First-principles data

Calculations on AsBa3CdKS3 (R3m) with r2SCAN meta-GGA yield a theoretical electronic band gap of 0.96 eV.